Calculated properties

* Pb₂VO₂(SeO₃)₂Cl (space group P2₁, no. 4): PBE0 formation enthalpy -1.35 eV atom⁻¹
* alpha-Rh₂O₃: PBEsol formation enthalpy -0.74 eV atom⁻¹ [measured: Rh2O3 (phase not stated): formation enthalpy = -383 kJ/mol (298 K)]